r2SCAN+U+rVV10 run on CoCl2·6H2O (C2/m, no. 12) finished: closest O–H contact distance = 0.97 Å, closest Co–O contact distance = 2.08 Å, closest H–Cl contact distance = 2.12 Å
DFT (r2SCAN) run on barium indium germanide Ba2In3Ge2 (C2/m, no. 12) finished: distance between nearest germanium atoms = 2.51 Å, closest In–Ge contact distance = 3.00 Å, closest Ba–Ge contact distance = 3.42 Å
DFT (r2SCAN) run on Sc-Co-Ag compound Sc2CoAg (P4/mmm, no. 123) finished: closest Sc–Co contact distance = 2.73 Å, closest Sc–Ag contact distance = 2.98 Å
DFT (r2SCAN) run on Ca-Sc-Pt-Al compound CaScPt2Al (I-4m2, no. 119) finished: closest Pt–Al contact distance = 2.62 Å, closest Sc–Pt contact distance = 2.62 Å, closest Ca–Pt contact distance = 3.25 Å